DFT results

non-crystalline Si0.89Zr0.11ON0.67 | r²SCAN+rVV10 (remark: a learned potential made the glass) | ion-clamped dielectric constant: 3.23 | static dielectric constant: 7.19
amorphous Co62B17Fe14Ni7 | r²SCAN (remark: a learned potential made the glass) | harmonic heat capacity at 500 K: 0.471 J/(g K) | harmonic heat capacity at 600 K: 0.478 J/(g K)
amorphous Si73Ca27 oxynitride with 59% N | r²SCAN with HSE06's shift (remark: a learned potential made the glass) | computed optical band gap E_g from the Tauc plot: 4.747 eV | refractive index at 633 nm: 1.863
non-crystalline Hf0.1667Si0.1667O0.6667, point defect Hf_{Si}, mean value for the sites sampled | HSE06 (remark: this method missed its lab check; a learned potential made the glass) | vertical (Franck–Condon) +1 → 0 transition level above the VBM: 2.46 eV | +1 → 0 charge transition level below the conduction band bottom, atoms fixed in the relaxed structure of charge state +1: 3.45 eV
non-crystalline Hf0.47Si0.24La0.17Y0.12O1.54N0.21 | r²SCAN (remark: a learned potential made the glass) | static dielectric constant: 16.495
amorphous In51Ga32Al17 oxide | r²SCAN+rVV10 (remark: a learned potential made the glass; this method failed its lab check; its conductivities tend to be low) | AF thermal conductivity at 300 K: 0.776 W/(m K) | thermal diffusivity (300 K): 0.311 mm²/s
non-crystalline La2O3-HfO2-Sc2O3 (32.9 mol% La2O3 and 10 mol% Sc2O3, balance HfO2) | r²SCAN+rVV10 (remark: a learned potential made the glass) | density ρ: 7.197 g/cm3 | Young's modulus: 105.564 GPa | average cation CN: 6.518 | average bond length d_avg: 2.298 Å | formation energy: -3.761 eV per atom
non-crystalline Si0.3333O0.6667, vanadium-for-silicon substitution, mean value for the sites sampled | HSE06 (remark: this method failed its lab check; a learned potential made the glass; HSE06 spreads holes too much in silica) | (+/0) defect level above the top of the valence band: 2.54 eV | (+/0) defect level below the bottom of the conduction band: 4.95 eV | (0/-) defect level above the top of the valence band: 4.80 eV | (0/-) defect level below the bottom of the conduction band: 2.69 eV
amorphous Sb33Ge17S50 | r²SCAN+rVV10 (remark: a learned potential made the glass) | ⟨Z*⟩ of Ge: 2.39 e | ⟨Z*⟩ of S: -1.97 e | ⟨Z*⟩ of Sb: 1.79 e
amorphous Ge31Sb31Se38 | r²SCAN+rVV10 (remark: a learned potential made the glass; this method failed its lab check; its conductivities tend to be low) | thermal conductivity (Allen-Feldman, 600 K): 0.166 W/(m K)
a-Ni50B33W17 | r²SCAN (remark: a learned potential made the glass) | harmonic heat capacity at 100 K: 0.161 J/(g K) | harmonic heat capacity at 150 K: 0.226 J/(g K) | harmonic heat capacity at 200 K: 0.269 J/(g K) | harmonic heat capacity at 250 K: 0.299 J/(g K) | harmonic heat capacity at 300 K: 0.320 J/(g K) | harmonic heat capacity at 400 K: 0.345 J/(g K)
non-crystalline (La2O3)0.066(Nb2O5)0.035(B2O3)0.194(SiO2)0.081(MgO)0.624 | r²SCAN+rVV10 (remark: a learned potential made the glass) | harmonic heat capacity at 100 K: 0.250 J/(g K) | harmonic heat capacity at 150 K: 0.396 J/(g K) | harmonic heat capacity at 200 K: 0.512 J/(g K) | harmonic heat capacity at 250 K: 0.602 J/(g K) | harmonic heat capacity at 300 K: 0.673 J/(g K) | harmonic heat capacity at 400 K: 0.773 J/(g K)